First-principles data

r2SCAN predicts that TaSi2P4 (R3m) has a volume of 19.8 A^3/atom.
PBEsol gives CsPb3 (P63/mmc) a volume of 39.2 A^3/atom.